When Bi2 S11 Sb6 Se1 (Pm, #6) is calculated with LDA (remark: doubtful: it includes the strain energy of another functional's geometry), the energy of mixing from BiSb3Se6 and BiSb3S6 in the Cm structure is -2.775 meV/atom.
When Bi1 S1 Sb3 Se5 (Pm, #6) is calculated with LDA (remark: doubtful: it includes the strain energy of another functional's geometry), the energy of mixing from BiSb3Se6 and BiSb3S6 in the Cm structure is 7.983 meV/atom.